Computed values

Crystal & Symmetry & Theory & Remark & Excess enthalpy over a mechanical mixture of Fm-3m CdSe and Fm-3m HgSe [meV/atom] \\
\hline
Cd1 Hg1 Se2 & P4/mmm, no. 123 & vdW-DF-cx & doubtful & 4.190 \\
Cd1 Hg3 Se4 & Pm-3m, no. 221 & SevenNet-0 (machine-learned potential) & doubtful: the cell and its end members may not have kept one structure & 6.002 \\